Computed values

Task: estimate the r2SCAN meta-GGA result for Li2CuCoO4 [P2/m].
Answer: maximum local moment m_max 0.98 Bohr magnetons, μ_0M_s 0.00 T and E(lowest non-FM order) − E(FM) -9 meV per magnetic atom

Q: What does r2SCAN meta-GGA give for Zn5Mn2 [C2/c]?
A: The maximum local moment m_max is 3.73 Bohr magnetons, the μ_0M_s is 0.00 T, the spin polarization ratio at the Fermi energy (absolute value) is 0.00 % and the E(lowest non-FM order) − E(FM) is -33 meV per magnetic atom.

Q: What does r2SCAN meta-GGA give for V10SrO15 [Cmce] (remark: the magnetic order is undecided)?
A: The maximum local moment m_max is 1.56 Bohr magnetons, the μ_0M_s is 0.17 T and the E(lowest non-FM order) − E(FM) is -87 meV per magnetic atom.

Q: What does r2SCAN meta-GGA give for Al2GdSi2 [P-3m1] (remark: the magnetic order is undecided)?
A: The maximum local moment m_max is 7.10 Bohr magnetons, the μ_0M_s is 0.83 T, the spin polarization ratio at the Fermi energy (absolute value) is 18 % and the E(lowest non-FM order) − E(FM) is 1 meV per magnetic atom.

Q: What does r2SCAN meta-GGA give for Na2IrO3 [C2/m] (remark: the magnetic order is undecided)?
A: The maximum local moment m_max is 0.45 Bohr magnetons, the μ_0M_s is 0.00 T, the spin polarization ratio at the Fermi energy (absolute value) is 0.00 % and the E(lowest non-FM order) − E(FM) is -1 meV per magnetic atom.
As measured, Na2IrO3 (C2/m) has an ordered moment of 0.22 μB (for Ir, zigzag order, neutron diffraction).

Task: estimate the r2SCAN meta-GGA result for NiFe7 [Im-3m].
Answer: maximum local moment m_max 2.88 Bohr magnetons, μ_0M_s 2.47 T, spin polarization ratio at the Fermi energy (absolute value) 14 % and E(lowest non-FM order) − E(FM) 180 meV per magnetic atom

Q: What does r2SCAN meta-GGA give for Sc2Hf4SnSb [Amm2] (remark: the magnetic order is undecided)?
A: The maximum local moment m_max is 0.16 Bohr magnetons, the μ_0M_s is 0.04 T, the spin polarization ratio at the Fermi energy (absolute value) is 1 % and the E(lowest non-FM order) − E(FM) is 3 meV per magnetic atom.

Task: estimate the r2SCAN meta-GGA result for GaCo2Ge [Fm-3m].
Answer: maximum local moment m_max 0.83 Bohr magnetons, μ_0M_s 0.36 T, spin polarization ratio at the Fermi energy (absolute value) 27 % and E(lowest non-FM order) − E(FM) 50 meV per magnetic atom